DFT-PBE run on CsSe2Y in P6_3/mmc finished: volumetric mass density = 4.79 g/cm3, formation energy ΔEcp relative to the most competing phases = -62 meV per atom, cohesive energy = 4.28 eV atom⁻¹
DFT-PBE run on Hf3Pt in Cmcm finished: volumetric mass density = 14.53 g/cm3, formation energy ΔEcp relative to the most competing phases = 22 meV per atom, cohesive energy = 6.73 eV atom⁻¹, DOS at the Fermi level = 1.19 per eV per atom
DFT (r2SCAN) run on Li3AuO in Pm-3m finished: volumetric mass density = 6.42 g/cm3, formation energy ΔEcp relative to the most competing phases = 138 meV per atom, cohesive energy = 3.46 eV atom⁻¹
DFT (r2SCAN) run on AuCu2Ga in P4/nmm finished: volumetric mass density = 11.87 g/cm3, cohesive energy = 3.58 eV atom⁻¹, DOS at the Fermi level = 0.278 per eV per atom
DFT (r2SCAN) run on Co2Fe2N in P4/mmm finished: volumetric mass density = 7.65 g/cm3, formation energy ΔEcp relative to the most competing phases = 169 meV per atom, cohesive energy = 4.72 eV atom⁻¹, DOS at the Fermi level = 0.60 per eV per atom
DFT-PBEsol run on ScCrF5 in C2/m finished: volumetric mass density = 3.00 g/cm3
r²SCAN+U run on CdCl2-type CoCl2 in R-3m finished: volumetric mass density = 3.25 g/cm3, formation energy ΔEcp relative to the most competing phases = -442 meV per atom; vs experimental value: density = 3.36 g/cm³ (hexagonal, 298 K)
DFT (r2SCAN) run on Ni3O12Sb2Sr2 in C2/m finished: volumetric mass density = 5.22 g/cm3, formation energy ΔEcp relative to the most competing phases = 22 meV per atom, cohesive energy = 4.74 eV atom⁻¹
r²SCAN+U run on AlCoLa2O6 in P2_1/c finished: volumetric mass density = 6.97 g/cm3
r²SCAN+rVV10 run on Al2FeS4 in P-3m1 finished: volumetric mass density = 2.84 g/cm3, formation energy ΔEcp relative to the most competing phases = 49 meV per atom, cohesive energy = 4.54 eV atom⁻¹
r²SCAN+U run on Cs2FeMnO4 in I-4 finished: volumetric mass density = 5.06 g/cm3, formation energy ΔEcp relative to the most competing phases = 76 meV per atom
r²SCAN+rVV10 run on ReTa4Te2W in P4mm finished: volumetric mass density = 14.26 g/cm3, formation energy ΔEcp relative to the most competing phases = 169 meV per atom, cohesive energy = 7.03 eV atom⁻¹, DOS at the Fermi level = 0.71 per eV per atom
r²SCAN+rVV10 run on As2BaOs2 in I4/mmm finished: volumetric mass density = 10.39 g/cm3, formation energy ΔEcp relative to the most competing phases = 163 meV per atom, cohesive energy = 5.57 eV atom⁻¹, DOS at the Fermi level = 0.42 per eV per atom
DFT (r2SCAN) run on half-Heusler RhScTe finished: volumetric mass density = 7.41 g/cm3, formation energy ΔEcp relative to the most competing phases = -111 meV per atom, cohesive energy = 5.10 eV atom⁻¹
DFT (r2SCAN) run on O2SU2 in P-3m1 finished: volumetric mass density = 10.10 g/cm3, cohesive energy = 6.89 eV atom⁻¹, DOS at the Fermi level = 0.03 per eV per atom
DFT (r2SCAN) run on Rb34S24Sr7 in P1 finished: volumetric mass density = 2.94 g/cm3, cohesive energy = 3.12 eV atom⁻¹
DFT (r2SCAN) run on Li2MnN2 in Ibam finished: volumetric mass density = 3.21 g/cm3, formation energy ΔEcp relative to the most competing phases = -10 meV per atom
DFT-PBE run on AgF3Ni in Pnma finished: volumetric mass density = 5.86 g/cm3, formation energy ΔEcp relative to the most competing phases = -7 meV per atom, cohesive energy = 3.56 eV atom⁻¹
DFT (r2SCAN) run on Sc3CrO6 in R-3 finished: volumetric mass density = 4.14 g/cm3, formation energy ΔEcp relative to the most competing phases = -6 meV per atom, cohesive energy = 6.77 eV atom⁻¹
r²SCAN+rVV10 run on F3Fe2O in C2/m finished: volumetric mass density = 4.54 g/cm3, formation energy ΔEcp relative to the most competing phases = -1 meV per atom, cohesive energy = 4.84 eV atom⁻¹, DOS at the Fermi level = 0.39 per eV per atom
DFT (r2SCAN) run on Cs2KNiO3 in P21/m finished: volumetric mass density = 4.04 g/cm3, formation energy ΔEcp relative to the most competing phases = 21 meV per atom, cohesive energy = 3.48 eV atom⁻¹
DFT-PBE run on CrF6Mo in Fm-3m finished: volumetric mass density = 3.49 g/cm3, cohesive energy = 4.60 eV atom⁻¹
DFT (r2SCAN) run on F4Lu2O3Zr in C2 finished: volumetric mass density = 8.15 g/cm3, formation energy ΔEcp relative to the most competing phases = 18 meV per atom, cohesive energy = 6.75 eV atom⁻¹
DFT (r2SCAN) run on Fe3Rh in P4/mmm finished: volumetric mass density = 8.90 g/cm3, formation energy ΔEcp relative to the most competing phases = 12 meV per atom, cohesive energy = 5.01 eV atom⁻¹, DOS at the Fermi level = 0.31 per eV per atom